Computed values

Calculations on the ligand transfer F* + SOCl2 → Cl* + SOFCl, which hands Cl to a top Ga atom (originally bonded to 5 F) on fivefold-coordinated site on GaF3(01-12) (surface unit cell of 2.01 nm²) with rev-vdW-DF2//r2SCAN+rVV10 (remark: r2SCAN+rVV10 missed its lab check on barriers; a more strongly bound state lies off this path; the barrier may be largely the molecule's release from another site; the ligand ends on another atom) yield an overall barrier height with desorption, max(Ej − Ei) for state j after state i of 0.88 eV.
Calculations on the Y-P pair (Y_Ge–P_Ge) in quartz-type germanium dioxide (charge +1, spin 1/2, about C1 symmetry, nucleus: O with 1 Ge at 1.81 Å and 1 Y at 2.48 Å, with the most spin) with r2SCAN on HSE06 geometries (remark: a lower, rearranged state exists) yield a nuclear quadrupole coupling constant of ¹⁷O of -13.2 MHz and a spin-up minus spin-down electron count in the atom's Voronoi cell of 0.872 electrons.
Calculations on the C-C pair (C_Si–C_Si) in 4H-silicon carbide (4H polytype, charge +1, C1 symmetry, local vibrational mode: the highest of 5) with r²SCAN (remark: may lie within the host's longitudinal optical band) yield a harm. freq. of 1002 cm^-1 and a harmonic vibrational frequency with carbon-13 substituted for both of the defect's carbon-12 atoms of 982 cm^-1.
Calculations on an O atom (of a hydroxyl; neighbours In at 2.24 Å (which has 5 O), In at 2.33 Å (6 O), In at 2.34 Å (6 O); H at 0.971 Å; 0.97 Å from the defect) at interstitial H (charge -1; as a hydroxyl; nearest metals In at 2.5 Å, In at 2.6 Å, In at 2.6 Å, In at 2.7 Å and In at 3.0 Å) in a-In2O3 with r²SCAN (remark: not checked against measurements; a learned potential made the glass; it may ionize in a larger cell; metals trap two of the electrons, and in HSE06 such forms are almost never as stable as charge +1; includes a lasting rearrangement of the glass; without the cell's charged background, about 0.2 eV higher per unit of positive charge; with the core hole its sign may differ) yield an O 1s binding energy shift without final-state effects, relative to the O average in the defect-free film of 1.03 eV and an initial-state O 1s core-level shift (CLS) from the same atom's binding energy in the pristine structure of 1.46 eV.
Calculations on the reaction O-H* + (O)2Ti(OiPr)2* → (O)3Ti(OiPr)* + iPrOH (later ligand exchange; following O-H* + Ti(OiPr)4 → O-Ti(OiPr)3* + iPrOH and then O-H* + O-Ti(OiPr)3* → (O)2Ti(OiPr)2* + iPrOH; the grafted Ti is bonded to two O of the surface) on hydroxylated anatase TiO2(001) with 4.7 terminal OH/nm² (surface cell area 1.28 nm²) with ωB97M-V//r2SCAN+rVV10 (remark: r2SCAN+rVV10 missed its lab check on barriers; may be largely strain) yield a highest minimum-to-saddle barrier of 0.52 eV and a backward barrier, largest climb from a minimum to a saddle of 0.15 eV.
Calculations on B diffusion along the Σ11 symmetric tilt grain boundary of fcc Ir with boundary plane (113) and tilt axis [1-10] with GGA-PBEsol (remark: the same calculation in r2SCAN missed its lab check) yield an energy change on segregation from the lowest-energy site in bulk Ir (negative if energetically favourable) of -1.25 eV.
Calculations on N diffusion along the coincident-site Cu(111)/SiO2(0001) heterointerface (O-terminated α-quartz SiO2) (coincidence-site match of 4:1 surface cells, θ = 0°, SiO2 strain 2.8%, 2.8%) with r²SCAN (remark: this method missed its lab check; an idealized interface; some host atoms leave their sites in the lowest form) yield an activation energy for diffusion along [-101] (including any defect formation energy) of 0.72 eV, an activation energy for diffusion along [1-21] (including any defect formation energy) of 0.72 eV, a change in diffusion activation energy from bulk to boundary (direction of lowest activation energy) of -0.36 eV and a segregation-corrected activation energy difference, Qgb + E_seg − Q_bulk (easiest direction) of -0.99 eV.
Calculations on ZrO2 (polar orthorhombic, No. 29) doped with La and Nb on 6.25% and 6.25% of the cation sites respectively (polar-phase (001) in-plane lattice, ε∥ = 0%, this phase in its lowest-energy epitaxial orientation, single quasirandom Zr28La2Nb2O64 supercell) with r2SCAN+rVV10 yield an effective CN of O of 3.3 and an average length of bonds to O of 2.143 angstrom.